{"compound": "film of body-centered cubic tungsten(100) on monoclinic tantalum oxynitride (11-1)", "method": "r²SCAN+rVV10 with HSE06 band edges", "remark": "this method failed a lab check: a barrier's change between two metals on one substrate", "ΦBn [eV]": 0.557, "ΦBp [eV]": 2.52}
{"compound": "film of face-centered cubic aluminum(100) on high-temperature barium germanate (001)", "method": "r²SCAN+rVV10 with HSE06 band edges", "remark": "this method failed a lab check: a barrier's change between two metals on one substrate", "ΦBn [eV]": 0.626, "ΦBp [eV]": 4.88}
{"compound": "film of orthorhombic Cu2SnTe3(010) on stannite-type Cu2CdGeTe4(103), fit 2", "method": "r²SCAN+rVV10 with HSE06 band edges", "remark": "this method failed a lab check: a barrier's change between two metals on one substrate", "ΦBn [eV]": 0.297, "ΦBp [eV]": 0.228}
{"compound": "P63/mmc Tl(0001) on P-3m1 La2O2Se(0001)", "method": "r²SCAN+rVV10 with HSE06 band edges", "remark": "this method failed a lab check: a barrier's change between two metals on one substrate", "ΦBn [eV]": 1.40, "ΦBp [eV]": 1.86}
{"compound": "Fd-3m LuIr2(110) on Fd-3m La2Zr2O7(110)", "method": "r²SCAN+rVV10 with HSE06 band edges", "remark": "this method failed a lab check: a barrier's change between two metals on one substrate", "ΦBn [eV]": 1.94, "ΦBp [eV]": 3.61}
{"compound": "P21/m TaSe3(10-1) on I41/amd LuPO4(100)", "method": "r²SCAN+rVV10 with HSE06 band edges", "remark": "this method failed a lab check: a barrier's change between two metals on one substrate", "ΦBn [eV]": 4.70, "ΦBp [eV]": 3.59}
{"compound": "monolayer MoSi2N4 on Cu(110)", "method": "r²SCAN+rVV10 with HSE06 band edges", "remark": "this method failed a lab check: a barrier's change between two contacts, against spectra", "ΦBn [eV]": 0.0239, "ΦBp [eV]": 2.35}
{"compound": "ScAs on Ga2AsSb(001)", "method": "r²SCAN with HSE06 band edges", "remark": "this method failed a lab check: a barrier's change between two contacts on one III–V crystal; this method failed a lab check: a barrier's change between two nitrides or other such compounds on Si or Ge", "ΦBn [eV]": 0.00576, "ΦBp [eV]": 0.406}
{"compound": "film of hexagonal YGa2(11-20) on orthorhombic barium chloride (001)", "method": "r²SCAN+rVV10 with HSE06 band edges", "remark": "this method failed a lab check: a barrier's change between two metals on one substrate", "ΦBn [eV]": 1.96, "ΦBp [eV]": 4.29}
{"compound": "monolayer GeS on Pt(111)", "method": "r²SCAN+rVV10 with HSE06 band edges", "remark": "the sheet didn't stay whole; this method failed a lab check: a barrier's change between two contacts, against spectra", "ΦBn [eV]": 1.19, "ΦBp [eV]": 1.21}
{"compound": "film of cobalt aluminide on zinc selenide (110)", "method": "r²SCAN with HSE06 band edges", "remark": "this method failed a lab check: a barrier's change between two contacts on one III–V crystal; this method failed a lab check: a barrier's change between two nitrides or other such compounds on Si or Ge", "ΦBn [eV]": 1.09, "ΦBp [eV]": 1.20}
{"compound": "film of cubic Nb3Pt(100) on tetragonal tellurium dioxide (100)", "method": "r²SCAN+rVV10 with HSE06 band edges", "remark": "this method failed a lab check: a barrier's change between two metals on one substrate", "ΦBn [eV]": 1.21, "ΦBp [eV]": 2.91}
{"compound": "P63/mcm Ti5Si3(10-10) on Pnma Ba3GeO(010)", "method": "r²SCAN+rVV10 with HSE06 band edges", "remark": "this method failed a lab check: a barrier's change between two metals on one substrate", "ΦBn [eV]": 0.519, "ΦBp [eV]": 0.0610}
{"compound": "silver(111) bonded to rutile-structured tin dioxide (100)", "method": "r²SCAN+rVV10 with HSE06 band edges", "ΦBn [eV]": -0.633, "measured": "Ag on SnO2: Schottky barrier for electrons = 0.65 eV (298 K, photoresponse)"}
{"compound": "bismuth(0001) bonded to β-YF3-structured yttrium fluoride (111)", "method": "r²SCAN+rVV10 with HSE06 band edges", "ΦBn [eV]": 4.10}
{"compound": "Fm-3m Au(111) on P-3m1 BaMg2Bi2(0001)", "method": "r²SCAN+rVV10 with HSE06 band edges", "remark": "this method failed a lab check: a barrier's change between two metals on one substrate", "ΦBn [eV]": 0.652}